Calculated properties

PBEsol predicts that the band of the Si-O stretch of OH bonded to Si (mixed with the motion of the slab's own bonds; bend of OH bonded to Si; 2 modes per cell) at the reacting site before the step O-SiMe3* + MgCp2 → O-Mg(C5H5)* + Si(C5H5)Me3 (earlier: SiMe3(NMe2) binds at O-H and loses NMe2 as HNMe2) on (101) surface of α-cristobalite SiO₂ with 4.9 Q³ silanols/nm² (lateral cell size 1.6 nm²) (remark: not checked against measurements) has an infrared intensity per cell for polarization perpendicular to the surface of 2.8 km/mol.
rev-vdW-DF2 gives the band of the N-H stretch of NH bonded to Hf and N (one mode per cell) at the reacting site after the step N-HfCl3* + N2H4 → N-HfCl2(NHNH2)* + HCl (earlier: HfCl4 binds at N-H and loses Cl as HCl) on NH₂/NH-terminated β-Si₃N₄(0001) (6.0 NH₂ nm⁻², 6.0 NH nm⁻²) (lateral cell size 1.5 nm²) (remark: not checked against measurements; the product may have lower forms) an infrared intensity per cell for polarization perpendicular to the surface of 0.0 km/mol.
PBEsol predicts that the band of the bend of H bonded to two Si (one mode per cell) at the reacting site after the step SiH3* → SiH* + H2(g) (at two bonded surface atoms (Si-SiH3 and Si-H)) on otherwise H-covered Si(110) (1.3 nm² cell) (remark: not checked against measurements; the product may have lower forms) has an infrared intensity per cell for polarization perpendicular to the surface of 1.6 km/mol.
PBEsol predicts that the band of the Si-O stretch of O bonded to Ga and Si (one mode per cell) at the reacting site before the step O-Si(SiCl3)Cl2* + H2O → O-Si(SiCl3)Cl(OH)* + HCl (earlier: Si2Cl6 binds at O-H and loses Cl as HCl; SiCl3 = trichlorosilyl) on a-InGaZnO₄ surface at a coverage of 6.9 OH/nm² (lateral cell size 1.2 nm²) (remark: not checked against measurements; one small patch, and a learned potential made the glass; rough, from few k-points) has an IR intensity per cell summed over both in-plane directions of 470 km/mol.
r2SCAN+rVV10 gives the band of the Ru-C stretch of C bonded to three C and Ru (mixed with the antisymmetric Ru-C stretch of CH bonded to two C and Ru; one mode per cell) at the reacting site after the step O-H* + Ru(EtCp)2 → O-Ru(EtCp)* + EtCpH on hydroxylated α-Al2O3(0001), with 15.3 bridging OH per nm² (1.4 nm² cell) (remark: not checked against measurements; the product may have lower forms) an infrared intensity per cell for polarization perpendicular to the surface of 0.1 km/mol.